First-principles data

At the HSE06 on r²SCAN geometries level, an O atom (bonded to 1 Ga and 3 Zn; 2.91 Å from the defect) at an O vacancy holding one H (charge +1; as H on metal; the missing O was bonded to 1 In and 2 Zn; nearest metals Zn at 1.5 Å, Zn at 1.6 Å, In at 2.5 Å, Ga at 2.9 Å and Zn at 3.4 Å) in a-InGaZnO4 (low density, 5.53 g/cc) (remark: such values missed their lab check; a learned potential made the glass) shows a C_Q(¹⁷O) of 1.64 MHz.